First-principles data

formula	system	method	remark	quadrupole coupling C_Q of ⁷¹Ga [MHz]
amorphous InGaZnO4	Ga atom (bonded to 4 O; 2.33 Å from the defect) at interstitial H (charge -1; as a hydroxyl; nearest metals Ga at 2.3 Å, In at 2.4 Å, Ga at 2.4 Å, Ga at 2.6 Å and In at 3.0 Å)	LAK on r²SCAN geometries	such values missed their lab check; a learned potential made the glass; metals trap two of the electrons, and in HSE06 such forms are almost never as stable as charge +1; includes a lasting rearrangement of the glass; the sign means little, as η is near 1	25.9